DFT results

[r2SCAN+U shifted to the HSE06 gap] NiIrSbO6 (space group P42nm): calculated onset above band gap = 0.09 eV, onset of direct absorption at 10 per μm = 2.00 eV, direct absorption at 589 nm = 20 per μm, efficiency of an ideal solar cell 0.5 μm thick by direct absorption = 25.9 %
[r2SCAN shifted to the HSE06 gap] GaAl7N8 (space group Cm): refractive index at long wavelengths = 2.02, electronic permittivity = 4.08, refractive index at 589 nm = 2.06, birefringence at long wavelengths = 0.034, birefringence at 589 nm = 0.038, Abbe number = 42
[DFT-r2SCAN] Bi4PdO7 (space group C2/m): mean Bader basin volume (Bi) = 17.6 Å³, mean Bader basin volume (Pd) = 16.5 Å³, mean Bader basin volume (O) = 12.9 Å³
[DFT-r2SCAN] InGa (space group Pmmn): quadrupole coupling size (Ga) = 8.73 MHz, highest NQR line (Ga) = 4.37 MHz
[DFT-r2SCAN] Y2InSn3 (space group Cmmm): absorption of a small sphere in water (400 to 700 nm) = 14 μm²/μm³, absorption of a small sphere in water (700 to 1350 nm) = 4.8 μm²/μm³
[DFT-r2SCAN] BaIrSn2 (space group Cmcm): permittivity at 633 nm (ε1) = 2.0, permittivity at 633 nm (ε2) = 12
[DFT-r2SCAN] Y2Ag5Al5 (space group Pmmm) (remark: metallic, and in good metals electrons carry most of the heat): bulk over shear modulus = 1.71, longitudinal sound speed = 5.31 km/s, transverse sound speed = 3.05 km/s, mean sound speed = 3.39 km/s, Debye temperature = 379 K, minimum lattice thermal conductivity = 0.90 W/(m K)
[r2SCAN+rVV10] Ag5AsSe4Cl2 (space group Amm2): distance to the next valence band = 0.19 eV
[DFT-r2SCAN] MgCo3B2 (space group P6422): states at the Fermi level per eV per atom of its element (Co 3d) = 0.53, states at the Fermi level per eV per atom of its element (B 2p) = 0.11
[DFT-r2SCAN] Sc2HfAu3 (space group Cmmm): states at the Fermi level = 0.78 per eV per atom
[DFT-r2SCAN] BaCa4Co2N4 (space group P4/ncc): Neel temperature = 12 K, mean field temperature = 33 K, Curie Weiss temperature = -81 K
[DFT-r2SCAN] YSc3Mg3 (space group P63/m): electrons per atom (filled shells, Y 4d) = 2.7, band centre from the Fermi level (filled shells, Y 4d) = -1.16 eV, electrons per atom (filled shells, Sc 3d) = 1.9, band centre from the Fermi level (filled shells, Sc 3d) = -0.88 eV